DFT results

Q: What does r²SCAN+rVV10 give for Ba3TlBr in P21/m?
A: The bulk modulus K is 16 GPa.